Computed values

DFT (r2SCAN) predicts that cubic Fe2Nb4N (Fd-3m, no. 227) has a plasma frequency of 1.47 eV, an rms band velocity at the Fermi level of 1.26 ×10⁵ m/s, a resistivity–mean free path product (ρλ) of 33.1 ×10⁻¹⁶ Ω m² and a spin polarization of the current of 7 %.